reactant complex of the gas-phase insertion MoCp2Cl2 + SiH2 → Mo(SiH2Cl)Cp2Cl, calculated as a singlet by PBE0-D3(BJ)//ωB97X-D3(BJ) (remark: not checked against measurements) => enthalpy at 298 K with respect to the infinitely separated reactants -116.6 kJ/mol